When Ag2Ba5F12 (space group C2/m) is calculated with DFT-r2SCAN, the E_form is -3.45 eV per atom.
When NaCeMnWO6 (space group R3m) is calculated with r²SCAN+U, the nearest-neighbour W–O distance is 1.86 Å, the nearest-neighbour Mn–O distance is 2.04 Å, the nearest-neighbour Ce–O distance is 2.37 Å and the nearest-neighbour Na–O distance is 2.52 Å.
When Zr10Ga6N (space group P-31m) is calculated with DFT-r2SCAN, the L* value is 75, the a* coordinate in CIELAB color space is 2, the b* is 4 and the chroma C* is 5.
When Ga2BaTe4 (space group Cccm) is calculated with r²SCAN+rVV10, the electron density-of-states effective mass is 0.25 m₀, the N_C (300 K) is 3.2e+18 per cm³, the splitting between the lowest and second-lowest conduction bands is 1.34 eV, the m_h* is 0.77 m₀, the hole DOS mass m_dh is 2.2 m₀ and the effective valence band density of states (300 K) is 8.1e+19 per cm³.
When PuBiRb2S4 (space group P2/m) is calculated with r²SCAN+rVV10 shifted to the HSE06 gap, the refractive index n for 589 nm light polarised normal to (001) is 2.27, the real part of the refractive index for E ∥ a at 589 nm is 2.47 and the refractive index at 589 nm for light polarized along b is 2.52.
We ran DFT-r2SCAN on Al2Ni4LaCa2 (space group C2/m) and found that its L* value is 79, its a* coordinate in CIELAB color space is 0.00, its b* is 1 and its chroma C* is 1.
We ran DFT-r2SCAN on Sn3Rh4MgBa2 (space group P-4m2) and found that its theoretical VBM–CBM gap is 0.00 eV.
When VMgF5 (space group C2/c) is calculated with r²SCAN+U (remark: elastically unstable), the elastic modulus c11 is 210 GPa, the elastic modulus c12 is 23.3 GPa, the elastic modulus c13 is 62.3 GPa, the elastic modulus c22 is 191 GPa, the elastic modulus c23 is 55.0 GPa and the elastic modulus c33 is 131 GPa.
We ran r²SCAN+rVV10 on TaKS4 (space group C2/c) and found that its electron mass 2° off the c-axis is 0.28 m₀, its m_e* at 2° from the (100) plane normal is 0.89 m₀ and its electron effective mass along b is 1.1 m₀.
We ran r²SCAN+U+rVV10 on YAgMnCl6 (space group P-31c) and found that its net magnetization is 0.00 μ_B/atom.
When InSc2Y (space group P4/mmm) is calculated with DFT-r2SCAN, the density of states at the Fermi energy is 0.81 per eV per atom.
When RhRaF6 (space group R-3m) is calculated with DFT-r2SCAN, the saturation magnetic polarisation J_s is 0.095 T.